Ge2Te in P-3m1 | r²SCAN+rVV10 | volume per atom: 26.3 Å^3/atom